DFT results

A 2D sheet of SbInSe2Te (in-plane ε_xx = ε_yy = +0.5%) was studied in PBE+D3, where its minimum optical phonon frequency ω_min at the Γ point (imaginary modes negative) equals 15.70 cm-1.